Calculated properties

When the gas-phase protolysis Ru(NH2)F4 + NH3 → Ru(NH2)2F3 + HF is calculated with ωB97X-D3(BJ), the Ru–F interatomic distance for the bond that reacts in the first reactant is 1.90 Å, the Mayer bond order (MBO) of the reactive Ru–F bond in the first reactant is 0.80, the Hirshfeld stockholder charge of the first reactant's ruthenium atom is 0.88 e, the d(H–N) of the reacting bond in the second reactant is 1.01 Å and the Mayer bond order of the reacting H-N bond in the second reactant is 1.00.

When an O atom (bonded to 1 Ga and 3 Zn; 3.91 Å from the defect) at an O vacancy holding one H (charge -1; as H on metal; the missing O was bonded to 2 Ga and 1 Zn; nearest metals Ga at 1.4 Å, Ga at 2.0 Å, Zn at 2.0 Å, Ga at 3.3 Å and Ga at 3.5 Å) in amorphous gallium-zinc oxide (1:1 Ga:Zn) is calculated with HSE06 on r²SCAN geometries (remark: such values missed their lab check; a learned potential made the glass; metals trap two of the electrons; includes a lasting rearrangement of the glass), the ¹⁷O QCC (C_Q) is -3.14 MHz.

When a nickel-on-aluminum substitution in rhombohedral AlLaO<sub>3</sub> (space group R-3c) (net spin 1 μB at charge 0 and 2 μB at charge -1) is calculated with HISS (remark: from an extrapolated curve; such barriers missed their lab check, and real ones can be far lower), the classical hole capture barrier at charge -1 from the configuration coordinate diagram is 0.06 eV.

When a platinum-on-aluminum substitution in sapphire (Al<sub>2</sub>O<sub>3</sub>) (charge +2, spin 1/2, about C1 symmetry, nucleus: Pt with 6 O at 1.90 to 1.98 Å, part of the defect and with the most spin) is calculated with DD-PBE0 on HSE06 geometries (remark: transition-metal guests' couplings missed their lab check; much of the isotropic part may be the PAW potential's error; the orbital term is left out, and may be large), the isotropic hfcc for ¹⁹⁵Pt is -580 MHz.

We ran binary-encounter-Bethe (BEB) theory on Hartree-Fock orbitals with an ωB97M-V threshold on gaseous Zn(NHMe) (name: (methylamido)zinc) (remark: this method missed its lab check; its ionization threshold is unsure) and found that its peak electron-impact total ionization cross section (TICS) is 8.50 Å².

We ran HSE06 on In-on-Si substitutional defect near the amorphous SiO<sub>2</sub>/amorphous InGaZnO<sub>4</sub> heterointerface (1.4 Å into the amorphous SiO2 from interface 1, at a site bonded to 4 O) (remark: one site in one model; this method missed its lab check) and found that its isotropic hyperfine coupling constant A<sub>iso</sub> of the 17O nucleus with the most spin density, charge state +1 is -24.7 MHz.

We ran PBEsol on HSE06 geometries on Fe on Ga's site next to Li on Ga's site in wurtzite GaN (space group P63mc) (charge 0, spin 5/2, about C1 symmetry, nucleus: Ga with 4 N at 1.93 to 1.96 Å, 3.2 Å from the atom with the most spin) (remark: the ground state is unsure; may be spin-contaminated; not a gapped ground state in this method; the isotropic part lacks core polarization) and found that its isotropic hyperfine parameter a(⁶⁹Ga) is 17.0 MHz and its ⁶⁹Ga anisotropic hyperfine parameter b (A∥ = a + 2b) is 2.45 MHz.

When the band of the twist of CH2 bonded to two Mo and N (one mode per cell) at the reacting site after the step NMe2* → MeN=CH2* + H* (earlier: NMe2 is adsorbed alone) on Mo(110) with no preadsorbed species (1.1 nm² cell) is calculated with PBEsol (remark: not checked against measurements; the product may have lower forms), the infrared band strength per cell for out-of-plane polarisation is 1.4 km/mol.

When S on O's site in HfZrO4 (space group Pc) (polar orthorhombic phase, Hf and Zr in alternate (001) planes, charge +3, spin 1/2, on the O site with 2 Hf and 1 Zr at a mean 2.11 Å, about C1 symmetry, nucleus: O with 1 S at 2.06 Å, 2 Hf at 2.21 to 2.35 Å and 2 Zr at 2.30 to 2.37 Å, 2.06 Å from the atom with the most spin) is calculated with r²SCAN on HSE06 geometries (remark: this charge is never the stable one), the ¹⁷O quadrupole coupling constant is -5.37 MHz and the Voronoi spin population of the atom is 0.287 electrons.

When an O atom (bonded to 2 In and 1 Zn; 3.19 Å from the defect) at an O vacancy holding two H (charge 0; as two H on metals; the missing O was bonded to 2 In and 2 Zn; nearest metals Zn at 1.9 Å, In at 2.2 Å, In at 2.5 Å, Zn at 2.7 Å and Zn at 3.6 Å) in amorphous In-Zn oxide (In:Zn = 1:5) is calculated with r2SCAN (remark: such values missed their lab check; a learned potential made the glass), the ¹⁷O QCC (C_Q) is 5.02 MHz and the EFG asymmetry parameter η is 0.39.

We ran BEEF-vdW on rev-vdW-DF2 geometries on an ordered monolayer of the carboxylic acid C7H5F9O2 (R-COOH → RCOO* + ½ H2, R = 1H,1H,2H,2H-perfluorohexyl) on uncoated TiN(100) substrate (2.8 molecules per nm², 1 per cell) (remark: not checked against measurements) and found that its SAM formation energy per molecule vs the unfunctionalized surface and gas-phase precursor (negative if exothermic) is -2.47 eV and its bare-substrate work function is 3.15 eV.

We ran HSE06 on Si on La's site next to interstitial H in hexagonal La2O3 (space group P-3m1) (charge +1, spin 1/2, about C1 symmetry, nucleus: O with 4 La at 2.32 to 2.43 Å, 4.6 Å from the atom with the most spin) (remark: this charge is never the stable one; probably depends on the cell's size) and found that its ¹⁷O A<sub>iso</sub> is -2.55 MHz, its anisotropic ¹⁷O hyperfine coupling constant b (A∥ = a + 2b) is -4.23 MHz, its ¹⁷O quadrupole coupling constant is 0.98 MHz, its EFG asymmetry parameter η is 0.89, its Voronoi spin population of the atom is 0.080 electrons and its net p-electron spin within the atom's projector augmented-wave sphere is 0.016 electrons.

When gaseous Sn(dmae)2 (name: bis(2-dimethylaminoethoxo)tin) is calculated with binary-encounter-Bethe (BEB) theory on Hartree-Fock orbitals with an ωB97M-V threshold (remark: not checked against measurements), the k<sub>iz</sub> (Maxwellian, T<sub>e</sub> = 2 eV) is 1.2e-15 m³/s, the k<sub>iz</sub> (Maxwellian, T<sub>e</sub> = 3 eV) is 7.4e-15 m³/s, the k<sub>iz</sub> (Maxwellian, T<sub>e</sub> = 5 eV) is 4.2e-14 m³/s and the k<sub>iz</sub> (Maxwellian, T<sub>e</sub> = 10 eV) is 2.1e-13 m³/s.

We ran rev-vdW-DF2 on H<sub>2</sub>O adsorbed on the (0001) face of ruthenium after preadsorption of 1.9 C5H4CH3 groups per nm² (1.59 nm² cell) and found that its shortest adsorbate-to-substrate O–Ru bond distance is 2.36 Å and its adsorbate O–H bond length is 0.98 Å.

We ran TASK on r²SCAN geometries on hexagonal ZnO (P63mc) in which Mo substitutes for 1.39% of the Zn (dopant concentration 5.9×10²⁰ cm⁻³) (periodic array of neutral dopants, at the undoped r2SCAN lattice, site symmetry 3m, no spin-orbit coupling) (remark: not checked against measurements) and found that its E<sub>F</sub> − E<sub>C</sub> (rigid-band approximation, undoped host at the same electron concentration) is 1.139 eV and its D(E<sub>F</sub>) for rigid bands of the pure host at matched electron density is 2e+21 per eV per cm³.

When a gallium-on-zirconium substitution in monoclinic ZrO<sub>2</sub> (charge 0, spin 1/2, about C1 symmetry, nucleus: Ga with 6 O at 1.91 to 2.16 Å, part of the defect, 2.16 Å from the atom with the most spin) is calculated with HSE06 (remark: a lower, rearranged state exists; the isotropic part lacks core polarization), the isotropic hyperfine parameter a(⁶⁹Ga) is -40.3 MHz and the ⁶⁹Ga anisotropic hyperfine parameter b (A∥ = a + 2b) is -0.72 MHz.

We ran r2SCAN on interstitial H in amorphous In-Ga-Sn-Zn oxide (In:Ga:Sn:Zn = 2:1:1:2) (charge +1, as a hydroxyl whose O is bonded to Zn at 2.10 Å, In at 2.15 Å, In at 2.22 Å, with the next O 1.95 Å from H) (remark: a learned potential made the glass; this method's wavenumbers just missed their lab check) and found that its ω(O-H), harmonic stretch is 3431 1/cm, its d(O–H) is 0.982 Å and its Bader charge of the hydrogen atom is 0.63 e.

When the etch step (*Ge)(*GeH)2GeH + N2O(g) → (*Ge)(*GeH)GeH-O-*GeH + N2(g) (N2O inserting O into the Ge-Ge chain bond) on H-covered Ge(110) with one adatom bound to each topmost Ge (1.36 nm² cell) is calculated with RPBE//r²SCAN+rVV10 (remark: not checked against measurements), the reactant adsorption energy (negative if bound) is 0.06 eV and the energy of the separated products relative to the separated reactants is -1.83 eV.

When the gas-phase abstraction Sc(Me-amd)Cp2 + CH3 → Sc(CH3NC(CH2)NCH3)Cp2 + CH4 (Me-amd: N,N'-dimethylacetamidinate) is calculated with ωB97M-V//ωB97X-D3(BJ) (remark: this method missed its lab check on activation energies), the ΔH‡ (298 K, doublet path, vs. separated reactants) is 39.9 kJ mol⁻¹.

When Rh(CH<sub>2</sub>CHCHCH<sub>2</sub>)(a) → Rh(a) + CH<sub>2</sub>CHCHCH<sub>2</sub>(a) on the (100) face of rhodium is calculated with harmonic transition-state theory on r²SCAN+rVV10//rev-vdW-DF2 (remark: the same calculation in rev-vdW-DF2 missed its lab check on barriers), the log10 of the rate constant of the forward reaction in s⁻¹ at 200 °C is 9.9, the log10 of the rate constant of the forward reaction in s⁻¹ at 300 °C is 10.4, the log10 of the rate constant of the forward reaction in s⁻¹ at 400 °C is 10.7 and the log10 k<sub>b</sub> (s⁻¹ per site, unit coverages) at 300 °C is 9.1.

We ran optB88-vdW//rev-vdW-DF2 on adsorbed SiH<sub>3</sub>Cl on Si-terminated NbSi<sub>2</sub>(10-12) carrying 6.5 pre-adsorbed Br per nm² (1.53 nm² cell) (remark: the same calculation in rev-vdW-DF2 missed its lab check on clean surfaces; the surface itself rearranges; an adsorbed state may be short-lived; it binds differently on the clean surface) and found that its ΔΔE_ads vs. clean surface (positive = weaker binding) is 0.46 eV.

We ran transition-state theory on rev-vdW-DF2//r²SCAN+rVV10 on the reaction O-ZnMe* + H2O → O-Zn(OH)* + CH4 (co-reactant's ligand exchange; following O-H* + ZnMe2 → O-ZnMe* + CH4; the grafted Zn is bonded to one O and one OH of the surface) on hydroxylated (0001) surface of wurtzite-type ZnO, bearing 5.6 bridging OH groups per square nanometre (1.08 nm² cell) (remark: r2SCAN+rVV10 missed its lab check on barriers; a lower path may exist; the barrier may be largely the molecule's release from another site; the polar slab has an unscreened field) and found that its log k (base 10, s⁻¹) referenced to the adsorbed state, T = 400 °C is 3.6.

When the aqueous cleavage of the Si-O bond of Si(OH)3-OGe(OH)3 (a cluster model of SiGe's oxide) by HF with HCl (3 further explicit waters, etchant at 1 mol/L, its parts already together, associative path) is calculated with r²SCAN-D4/SMD//B3LYP-D4 (remark: this method missed its lab check), the Gibbs free energy of association of the separated reactants into the reactant complex at 25 °C is 0.4 kJ mol⁻¹, the activation free energy from the separated reactants to the first transition state (Si–F bond formation) at 25 °C is 48.5 kJ mol⁻¹, the relative Gibbs energy of intermediate 1 (adduct, 25 °C, separated reactants = 0) is 19.0 kJ mol⁻¹, the TS2 free energy referenced to the free reactants (H-transfer step, T = 25 °C) is 21.2 kJ mol⁻¹, the Gibbs free energy of the second intermediate (adduct) relative to the separated reactants at 25 °C is 9.2 kJ mol⁻¹ and the free energy at 25 °C of the third activated complex (cleavage of the Si-O bond) with the separated reactants taken as zero is 16.4 kJ mol⁻¹.

When a Cl atom (bonded to Zr; one of 2 alike) of intact adsorbed ZrCl4 on bare Si0.5Ge0.5(100), with buckled dimers (p(2×2)) (coverage 0.82 per nm²) is calculated with HSE06 ΔSCF on r²SCAN+rVV10 geometries (remark: its lab check passed, but had no case like this; one random arrangement of the alloy), the BE(Cl 2p3/2) relative to E<sub>vac</sub> of the surface prior to adsorption (single-line experimental calibration) is 203.42 eV.

When monoclinic Hf<sub>0.5</sub>Zr<sub>0.5</sub>O<sub>2</sub>, space group P21/c, doped with magnesium (3.12% of cation sites) and containing 1.56% compensating oxygen vacancies (clamped to the polar phase's (001) plane at +1% biaxial strain, in its own lowest orientation, one quasi-random Zr16Hf15MgO63 cell) is calculated with r2SCAN (remark: not checked against measurements), the calculated bandgap energy (counting any defect levels) is 4.30 eV.

We ran rev-vdW-DF2 on CCHCC* → CCCC* + H* on Al/Ru-terminated RuAl(110) (remark: not checked against measurements) and found that its surface reaction energy ΔE, each adsorbate in its own cell is 0.18 eV.

When solid Mo(dmamp)2(NtBu)2 (molecular crystal, space group P-1, 2 formula units per primitive cell, hypothetical packing copied from the W analogue) is calculated with rev-vdW-DF2 (remark: this method missed its lab check on differences between like compounds; this functional's sublimation energies depend on the pseudopotentials), the enthalpy of sublimation at 298 K is 126.6 kJ mol⁻¹.

When the reaction Zn(CH3)2(g) → ZnCH3* + CH3* (dissociative adsorption; ZnCH3 goes to the As atom and CH3 to the Ga atom) at two bonded surface atoms (bare Ga and bare As) on bare A face of GaAs(111) reconstructed with 2×2 periodicity (1.66 nm² cell) is calculated with transition-state theory on r²SCAN+rVV10 (remark: this method missed its lab check on barriers; a lower path may exist), the decadic logarithm of the rate per available site in 1/s, from the gas phase over the barrier, at 1 Torr and 400 °C is 3.6, the decadic logarithm of the rate per available site in 1/s, from the gas phase over the barrier, at 1 Torr and 550 °C is 3.3, the decadic logarithm of the rate per available site in 1/s, from the gas phase over the barrier, at 1 Torr and 700 °C is 3.1, the log k (base 10, s⁻¹) referenced to the adsorbed state, T = 400 °C is 11.2, the log k (base 10, s⁻¹) referenced to the adsorbed state, T = 550 °C is 11.4 and the log k (base 10, s⁻¹) referenced to the adsorbed state, T = 700 °C is 11.5.

We ran transition-state theory on ωB97M(2)//PBE0-D3(BJ) on the gas-phase reaction FeCp2 + HF → FeCpF + CpH (remark: not checked against measurements; far from the other functionals; the products need a change of spin; the barrier from the reactants' complex may be much higher) and found that its log10 of the rate per molecule in s⁻¹ at a co-reactant partial pressure of 100 Pa and 200 °C is -28.0, its log10 of the rate per molecule in s⁻¹ at a co-reactant partial pressure of 100 Pa and 300 °C is -22.2 and its log10 of the rate per molecule in s⁻¹ at a co-reactant partial pressure of 100 Pa and 400 °C is -18.2.

We ran r²SCAN+rVV10 with HSE06 band edges on the cobalt interstitial in rhombohedral Bi<sub>2</sub>Te<sub>3</sub> (remark: a lower state may be missing; spin-orbit coupling matters here, and is left out; less sure for a partly filled d or f shell; a charge may not be stable; this method missed its lab check) and found that its (+2/+1) level relative to the valence band maximum is 0.30 eV and its (+2/+1) level's depth below the conduction band minimum is 0.55 eV.

We ran HSE06 on B on Si's site next to a vacancy of Si in 3C-SiC (space group F-43m) (3C polytype, charge -1, spin 1, about Cs symmetry, nucleus: Si with 4 C at 1.85 to 1.90 Å, 3.72 Å from the atom with the most spin, mean of 4 alike) (remark: the ground state is unsure; may be spin-contaminated) and found that its Voronoi spin population of the atom is 0.009 electrons, its l = 0 projected spin population in the atom's PAW sphere is -0.003 electrons, its net p-electron spin within the atom's projector augmented-wave sphere is -0.007 electrons and its integrated d spin density inside the atomic PAW sphere is 0.011 electrons.

We ran HSE06 on r²SCAN+rVV10 geometries on monoclinic Hf<sub>0.25</sub>Zr<sub>0.75</sub>O<sub>2</sub>, space group P21/c, doped with scandium (6.25% of cation sites) and containing 1.56% compensating oxygen vacancies (stress-free, one quasi-random Zr23Hf7Sc2O63 cell) (remark: not checked against measurements) and found that its calculated bandgap energy (counting any defect levels) is 5.08 eV.